Simulation summary

Q: What does rev-vdW-DF2//r²SCAN+rVV10 give for the reaction [C6H4N3]* + Mo(CO)6 → [C6H4N3]Mo(CO)5* + CO at a full inhibitor layer of benzotriazole (bound by benzotriazole + OH* → C6H4N3* + H2O; 2.1 per nm²) on amorphous SiO₂ with 4.1 OH/nm² (slab cell with a surface area of 1.45 nm²) (remark: not checked against measurements; an unconfirmed saddle; one patch of a glass that a learned potential made; the slab has a lower form)?
A: The apparent activation energy relative to the separated reactants is 1.00 eV and the E_a from the adsorbed state is 1.58 eV.